[ωB97M-V//r2SCAN+rVV10] a-Ta2O5 with an OH site density of 4.7 sites/nm², trimethoxy(propyl)silane adsorbed, 1.27 nm² cell (remark: not checked against measurements; one patch of a glass that a learned potential made; the slab has a lower form): molecular adsorption energy (negative if bound) = -1.74 eV
[harmonic transition-state theory on RPBE//rev-vdW-DF2] dissociation of adsorbed RuF into adsorbed Ru and F on Ru(0001): log10 of the forward rate constant in s⁻¹ (200 °C) = -0.8, log10 of the forward rate constant in s⁻¹ (300 °C) = 1.6, log10 of the forward rate constant in s⁻¹ (400 °C) = 3.2, log10 of the backward rate constant in s⁻¹ (300 °C, per site at unit coverages) = 9.7
[r2SCAN-D4 on a saddle from the learned potential OrbMol-v2] the gas-phase addition MoO2I2 + CH3OH → Mo(OHCH2O)(OH)I2 (remark: not checked against measurements; DFT didn't confirm this saddle): transition-state electronic energy relative to the separated reactants (singlet path) = 240.2 kJ/mol
[PBEsol] (2×1)-reconstructed Si(100) surface with each dimer capped by one OH and one H and all OH on the same side of the row, band of the symmetric C-H stretch of CH2 bonded to C and N (the lower in wavenumber of 2 such; one mode per cell) at the reacting site after the step O-H* + Hf(NEtMe)4 → O-Hf(NEtMe)3* + HNEtMe, 1.2 nm² cell (remark: the product may have lower forms): mean length of the stretching bonds = 1.115 Å
[LDA] TiO2:Al,Mo (rutile, 2 Al_Ti + 1 Mo_Ti in 8 f.u.), lowest arrangement found, stress-free, space group Imm2, the ideal rutile cell's axes a ≤ b, single domain at 0 K and fixed strain (remark: the same calculation in r2SCAN+rVV10 missed its lab check; the cell is polar, so this may be a frozen ferroelectric's response; undoped rutile TiO2 comes out much too soft): lowest principal static permittivity = 31.5, middle principal static permittivity = 39.5, highest principal static permittivity = 50.9
[ωB97M-V without VV10//ωB97X-D3(BJ)] gaseous InFI2, name: fluorodiiodoindium: dipole moment = 1.95 D
[RPBE] single Ru vacancy at the mixed Al/Ru-terminated Ru2Al3(112) surface (Os2Al3 type), ideal cut, lowest-energy termination (remark: not checked against measurements; this ideal face wouldn't be stable in equilibrium; uses lower magnetic states in which it wasn't relaxed): effective formation energy (against the bulk, stoichiometric crystal at 300 °C) = -0.02 eV
[G0W0@r2SCAN + r2SCAN relaxation energies] monoclinic ZrO2 (space group P21/c), interstitial Ru (remark: a lower state may be missing; less sure for a partly filled d or f shell; the host's gap may be too narrow; not converged with the cell's size; not checked against measurements): transition level above valence band (+2/+1) = 2.77 eV, transition level above valence band (+1/0) = 3.68 eV, transition level above valence band (0/-2) = 4.61 eV
[rev-vdW-DF2] SiF3CH3 adsorbate on (021)-oriented C49 TiSi2 terminated by its Si plane (lattice constants a < c < b) (remark: this method missed its lab check): adsorption energy (negative if bound) = -0.28 eV, formation energy (against CH4(g), SiH4(g), HF(g) and H2(g)) = -4.15 eV
[ωB97M-V//ωB97X-D3(BJ)] the reactant complex of the gas-phase ligand exchange Cu(iPr-amd) + Al(CH3)2Cl → CuCl + Al(iPr-amd)(CH3)2, singlet; iPr-amd: N,N'-diisopropylacetamidinate (remark: not checked against measurements): enthalpy at 298 K relative to the separated reactants = -236.2 kJ/mol
[scalar-relativistic r2SCAN] isolated Ni⁰–Ag⁰ atom pair, lowest electronic state found, classical scattering by the repulsive part of the potential, Ni striking Ag at rest, by laboratory energy (remark: not checked against measurements): nuclear stopping cross section (at 154 eV) = 291 eV Å², nuclear stopping cross section (at 463 eV) = 549 eV Å², nuclear stopping cross section (at 1544 eV) = 1000 eV Å², nuclear stopping cross section (at 4632 eV) = 1640 eV Å²
[PBEsol] SrCu2Si2 (space group I4/mmm), r2SCAN structure: mean Fermi velocity = 8.35 ×10⁵ m/s